1. CaCoOsO6 in P312, #149: HSE computed Eg 1.45 eV